First-principles data

According to r2SCAN, orthorhombic ScPtZn (Cmcm) has a worst-axis resistivity scaling figure of merit ρ_0 × λ of 19.1 ×10⁻¹⁶ Ω m².
According to r2SCAN, hexagonal Ca2Mg6Ge3 (P-62m) has a worst-axis resistivity scaling figure of merit ρ_0 × λ of 59.3 ×10⁻¹⁶ Ω m².